Computed values

[r2SCAN] Ag2 Ba1 P4 in Fddd: volume per atom = 23.1 A^3/atom
[PET-OMAD-S (machine-learned potential)] C1 Mo2 N1 Ta2 in Pm: volume per atom = 12.7 A^3/atom
[PET-MAD-S 1.6 (machine-learned potential)] BaZnSnSi2 in I-4m2: volume per atom = 23.4 A^3/atom
[r2SCAN+SOC] Au1 Cs3 I2 in Immm: volume per atom = 55.5 A^3/atom
[PET-OMat-S (machine-learned potential)] Ga1 Nb2 Pb1 Sb2 in P-4m2: volume per atom = 21.3 A^3/atom
[PBEsol] double perovskite Sr2AlTaO6 in Fm-3m: volume per atom = 11.7 A^3/atom
[r2SCAN+rVV10] Br2 I2 In2 Pb1 in C2/m: volume per atom = 37.3 A^3/atom
[SCAN+rVV10] As5 P1 Sn6 in Cm: volume per atom = 27.5 A^3/atom